Computed values

According to LAK on r2SCAN geometries, an O atom (bonded to 1 In, 1 Ga and 2 Zn; to 1 In, 1 Ga and 1 Zn without the defect; 3.58 Å from the defect) at an O vacancy holding one H (charge -1; as H on metal; the missing O was bonded to 2 In, 1 Ga and 1 Zn; nearest metals Zn at 1.7 Å, Ga at 1.7 Å, In at 2.0 Å, In at 2.3 Å and Zn at 3.2 Å) in melt-quenched amorphous InGaZnO4 (quench rate 3 K/ps) (remark: such values missed their lab check; a learned potential made the glass; it may ionize in a larger cell; metals trap two of the electrons, and in HSE06 such forms are almost never as stable as charge +1) has a ¹⁷O quadrupolar coupling constant C_Q of -1.96 MHz.